DFT results

When Br substituting for O (Br_O) in c-In2O3 (charge +2, spin 1/2, about C1 symmetry, nucleus: In with 6 O at 2.11 to 2.27 Å, 2.27 Å from the atom with the most spin) is calculated with HSE (remark: the isotropic part lacks core polarization), the ¹¹⁵In HFC tensor principal value closest to zero is -64.6 MHz, the intermediate-magnitude principal value of the ¹¹⁵In hyperfine tensor is -65.9 MHz and the principal ¹¹⁵In hyperfine coupling constant of largest magnitude is -71.8 MHz.
We ran HSE on F on N's site next to In on Ga's site in wurtzite GaN (space group P63mc) (charge +1, spin 1/2, about Cs symmetry, nucleus: In with 3 N at 2.12 Å, part of the defect and with the most spin) (remark: this charge is never the stable one; the isotropic part lacks core polarization) and found that its ¹¹⁵In HFC tensor principal value closest to zero is 3304 MHz, its intermediate-magnitude principal value of the ¹¹⁵In hyperfine tensor is 3308 MHz and its principal ¹¹⁵In hyperfine coupling constant of largest magnitude is 3670 MHz.
When the Se–vacancy complex (Se_P–V_P) in ZB InP (charge +1, spin 1/2, about C1 symmetry, nucleus: In with 4 P at 2.55 to 2.57 Å, 8.4 Å from the atom with the most spin) is calculated with HSE (remark: this charge is never the stable one; the isotropic part lacks core polarization), the ¹¹⁵In HFC tensor principal value closest to zero is 103 MHz, the intermediate-magnitude principal value of the ¹¹⁵In hyperfine tensor is 104 MHz and the principal ¹¹⁵In hyperfine coupling constant of largest magnitude is 124 MHz.